At the LAK on r2SCAN geometries level, a Zn atom (bonded to 4 O; 3.07 Å from the defect) at interstitial H (charge -1; as H on metal; nearest metals Zn at 1.7 Å, Zn at 1.8 Å, Zn at 2.2 Å, Zn at 2.7 Å and Zn at 2.7 Å) in amorphous In-Zn oxide (In:Zn = 1:5) (remark: such values missed their lab check; a learned potential made the glass; usually not the lowest form at this charge) shows a ⁶⁷Zn quadrupolar coupling constant C_Q of -6.6 MHz.

At the r2SCAN meta-GGA level, a Zn atom (neighbours O at 1.91, 1.95 and 2.08 Å; H at 1.71 Å; nearest metal Zn at 2.58 Å; 1.71 Å from the defect) at an O vacancy holding two H (charge 0; as two H on metals; the missing O was bonded to 4 Zn; nearest metals Zn at 1.8 Å, Zn at 2.1 Å, Zn at 2.4 Å, Zn at 2.8 Å and Ga at 3.4 Å) in amorphous oxide with a metal composition of In:Ga:Zn = 1:3:6 (remark: such values missed their lab check; a learned potential made the glass) shows a ⁶⁷Zn quadrupolar coupling constant C_Q of -21.6 MHz and an asymmetry parameter η of the electric field gradient tensor of 0.60.